First-principles data

crystal, space group, case, functional, remark, result
rhombohedral InGaZnO4 (R3m) with Ti substituting for 25% of the Zn (3.1×10²¹ dopants per cm³), -, "crystalline, Ga and Zn in distinct layers, ordered neutral dopants, lattice constants fixed at pristine r2SCAN values, dopant site symmetry m, SOC neglected", HSE06 on r2SCAN geometries, "not checked against measurements; another form is close in energy, and other methods may prefer it; unreliable, as the coarse k-mesh may polarize the carriers falsely", magnetic moment per dopant 1.03 μB; magnetic moment on Ti 0.88 μB; magnetic moment on Ti's neighbors -0.01 μB
zinc-blende ZnSe, -, "Ge_Zn center, neutral charge state", HSE06, "from a small supercell, whose images affect the defect strongly", distance from Ge to Se (the 4 nearest Se) 2.67 Å; stretching force constant between Ge and Se (the 4 nearest Se) 3.6 eV/Å²
hexagonal elemental ruthenium, "P6_3/mmc, No. 194", "(0001) cleavage with Ta replacing Ru atoms at the fracture plane, 7.9 Ta atoms/nm² (1 per 2 primitive surface cells), charge-neutral supercell, cleaved between atomic layers 2.13 Å apart, Ta on the relaxed cleavage surface", r²SCAN, -, Bader charge of Ta 0.93 e; shortest Ta-Ru distance 2.701 Å; height of Ta above the outermost host atom 0.08 Å
the aqueous cleavage of the Si-N bond of Si(OSiH3)3-NHSiH3 (a cluster model of silicon oxynitride) by two HF, -, "3 further explicit waters, etchant at 1 mol/L, its parts already together, associative path", r2SCAN-D4/SMD//B3LYP-D4, this method missed its lab check, "Gibbs energy of the reactant complex relative to the separated reactants (25 °C) 28.2 kJ/mol; Gibbs energy of the first transition state relative to the separated reactants (Si-F forms, 25 °C) 48.0 kJ/mol; Gibbs energy of the intermediate relative to the separated reactants (adduct, 25 °C) 2.6 kJ/mol; Gibbs energy of the second transition state relative to the separated reactants (Si-N breaks, 25 °C) 19.8 kJ/mol; Gibbs energy of the product complex relative to the separated reactants (25 °C) -44.4 kJ/mol"
an extra Ga atom in amorphous WSi2, -, "relaxed from the largest voids, mean over sites", RPBE on r2SCAN geometries, the same calculation in r2SCAN missed its lab check; a learned potential made the glass; other atoms move most in some hops; single hops understate the barrier to diffusion, barrier of the easiest single hop 0.65 eV; solution energy at the easiest hop's saddle (against bulk Ga) 1.23 eV
bixbyite diindium trioxide, -, "(Zn_In–Zr_In) defect complex, q = +1, S = 1/2, 6-fold and 6-fold coordinated In sites with mean O–In distances of 2.19 and 2.19 Å, approximate C1 symmetry", HSE06, -, net spin on all the In atoms -0.02 electrons; net spin on all the O atoms 1.02 electrons; net spin on all the Zn atoms 0.00 electrons; net spin on all the Zr atoms 0.00 electrons
one Br atom on free-standing monolayer h-BN with a four-atom hole (one B and its three neighbours), -, where it lands, r2SCAN+rVV10, -, calculated gap between the filled and empty levels at Γ (in a periodic sheet of 68 atoms) 2.12 eV
Cu on the Ta site at the (11-22) twin boundary in WC-type TaN, -, one segregated atom for every 0.84 nm² of boundary, PBEsol, not checked against measurements; the solute relaxes over 1 Å off that site, segregation energy from a substitutional site in bulk TaN (negative if bound) (most stable site) -2.03 eV